With r²SCAN, we obtain for RuSmGe [P4/nmm] a phonon-limited resistivity along the most conductive direction at 300 K of 54.14 μΩ cm.

Calculations on La3B2N4 [Immm] with r²SCAN yield a phonon-limited resistivity along the most conductive direction at 300 K of 20.08 μΩ cm.

With GGA-PBEsol, we obtain for Mg2Ga5 [I4/mmm] a phonon-limited resistivity along the most conductive direction at 300 K of 13.71 μΩ cm, an electrical resistivity anisotropy ratio (max/min) of 2.14, a phonon-limited electrical resistivity at 77 K from the Ziman formula of 2.94 μΩ cm, a phonon-limited TCR at 300 K of 0.356 % per K, a Drude relaxation time at 300 K of 11.5 fs and a plasma frequency (PBEsol) of 5.04 eV.

Calculations on Ga3CuTi4Ge2 [P2/m] (spin-orbit: if heavy) with r²SCAN yield a phonon-limited resistivity along the most conductive direction at 300 K of 30.00 μΩ cm, an electrical resistivity anisotropy ratio (max/min) of 1.72, a Ziman resistivity ρe-ph at T = 77 K (r²SCAN plus SOC correction, if any) of 5.36 μΩ cm, a temperature coefficient of the phonon-limited resistivity at 300 K (r2SCAN, with any spin-orbit correction) of 0.372 % per K, an electron Drude lifetime τD at T = 300 K from r2SCAN, with spin–orbit correction if any of 10.6 fs and a r2SCAN plasma energy including any spin-orbit correction of 3.45 eV.

Calculations on Ti5ON4 [Immm] with GGA-PBEsol yield a phonon-limited resistivity along the most conductive direction at 300 K of 22.11 μΩ cm, an electrical resistivity anisotropy ratio (max/min) of 1.17, a phonon-limited electrical resistivity at 77 K from the Ziman formula of 2.32 μΩ cm, a phonon-limited TCR at 300 K of 0.410 % per K, a Drude relaxation time at 300 K of 3.7 fs and a plasma frequency (PBEsol) of 7.37 eV.

With r²SCAN, we obtain for Cd6Nd [P4/mmm] a phonon-limited resistivity along the most conductive direction at 300 K of 49.89 μΩ cm.

Calculations on AgBa [Pnma] with r²SCAN yield a phonon-limited resistivity along the most conductive direction at 300 K of 41.64 μΩ cm.

With r²SCAN, we obtain for beta-Ta2N a phonon-limited resistivity along the most conductive direction at 300 K of 18.89 μΩ cm.

With r²SCAN, we obtain for Ag4Ca2Sr [Immm] a phonon-limited resistivity along the most conductive direction at 300 K of 10.15 μΩ cm.

Calculations on YC [C2/m] with r²SCAN yield a phonon-limited resistivity along the most conductive direction at 300 K of 45.52 μΩ cm.

With GGA-PBEsol, we obtain for rock salt TiC a phonon-limited resistivity along the most conductive direction at 300 K of 12.50 μΩ cm, an electrical resistivity anisotropy ratio (max/min) of 1.00, a phonon-limited electrical resistivity at 77 K from the Ziman formula of 0.42 μΩ cm, a phonon-limited TCR at 300 K of 0.565 % per K, a Drude relaxation time at 300 K of 30.3 fs and a plasma frequency (PBEsol) of 3.59 eV.

Calculations on ZrNi3Zn9 [C2/m] with r²SCAN yield a phonon-limited resistivity along the most conductive direction at 300 K of 24.20 μΩ cm.

With GGA-PBEsol, we obtain for Sc4GeS2 [I4/mmm] a phonon-limited resistivity along the most conductive direction at 300 K of 33.77 μΩ cm, an electrical resistivity anisotropy ratio (max/min) of 1.04, a phonon-limited electrical resistivity at 77 K from the Ziman formula of 4.52 μΩ cm, a phonon-limited TCR at 300 K of 0.378 % per K, a Drude relaxation time at 300 K of 13.1 fs and a plasma frequency (PBEsol) of 3.28 eV.

Calculations on Hf6C5 [C2/m] with r²SCAN yield a phonon-limited resistivity along the most conductive direction at 300 K of 14.78 μΩ cm.

With r²SCAN, we obtain for Rh2InGe [P21/c] a phonon-limited resistivity along the most conductive direction at 300 K of 19.54 μΩ cm.

Calculations on Ti3Sc5N8 [R-3m] with GGA-PBEsol yield a phonon-limited resistivity along the most conductive direction at 300 K of 12.92 μΩ cm, an electrical resistivity anisotropy ratio (max/min) of 1.04, a phonon-limited electrical resistivity at 77 K from the Ziman formula of 0.55 μΩ cm, a phonon-limited TCR at 300 K of 0.503 % per K, a Drude relaxation time at 300 K of 12.8 fs and a plasma frequency (PBEsol) of 5.39 eV.

Calculations on Rh3LaB2 [P6/mmm] with GGA-PBEsol yield a phonon-limited resistivity along the most conductive direction at 300 K of 13.77 μΩ cm, an electrical resistivity anisotropy ratio (max/min) of 4.32, a phonon-limited electrical resistivity at 77 K from the Ziman formula of 4.79 μΩ cm, a phonon-limited TCR at 300 K of 0.375 % per K, a Drude relaxation time at 300 K of 6.6 fs and a plasma frequency (PBEsol) of 5.14 eV.

Calculations on Nb3HfC4 [C2/m] with GGA-PBEsol yield a phonon-limited resistivity along the most conductive direction at 300 K of 21.03 μΩ cm, an electrical resistivity anisotropy ratio (max/min) of 1.07, a phonon-limited electrical resistivity at 77 K from the Ziman formula of 2.12 μΩ cm, a phonon-limited TCR at 300 K of 0.439 % per K, a Drude relaxation time at 300 K of 6.6 fs and a plasma frequency (PBEsol) of 5.82 eV.

Calculations on Ag7Cs3 [Cmmm] with r²SCAN yield a phonon-limited resistivity along the most conductive direction at 300 K of 34.58 μΩ cm.

Calculations on Ti5CN4 [R-3m] with GGA-PBEsol yield a phonon-limited resistivity along the most conductive direction at 300 K of 15.86 μΩ cm, an electrical resistivity anisotropy ratio (max/min) of 1.03, a phonon-limited electrical resistivity at 77 K from the Ziman formula of 0.90 μΩ cm, a phonon-limited TCR at 300 K of 0.463 % per K, a Drude relaxation time at 300 K of 7.0 fs and a plasma frequency (PBEsol) of 6.58 eV.

Calculations on GaV8C4 [C2/m] with r²SCAN yield a phonon-limited resistivity along the most conductive direction at 300 K of 67.43 μΩ cm.

With r²SCAN, we obtain for Hf4AlC2 [Cmcm] a phonon-limited resistivity along the most conductive direction at 300 K of 20.32 μΩ cm.

With GGA-PBEsol, we obtain for Ti4C3N [R-3m] a phonon-limited resistivity along the most conductive direction at 300 K of 11.95 μΩ cm, an electrical resistivity anisotropy ratio (max/min) of 1.50, a phonon-limited electrical resistivity at 77 K from the Ziman formula of 0.53 μΩ cm, a phonon-limited TCR at 300 K of 0.529 % per K, a Drude relaxation time at 300 K of 18.4 fs and a plasma frequency (PBEsol) of 4.45 eV.

Calculations on EuGe2-type SrGe2 with GGA-PBEsol yield a phonon-limited resistivity along the most conductive direction at 300 K of 35.31 μΩ cm, an electrical resistivity anisotropy ratio (max/min) of 2.84, a phonon-limited electrical resistivity at 77 K from the Ziman formula of 7.89 μΩ cm, a phonon-limited TCR at 300 K of 0.356 % per K, a Drude relaxation time at 300 K of 23.6 fs and a plasma frequency (PBEsol) of 2.14 eV.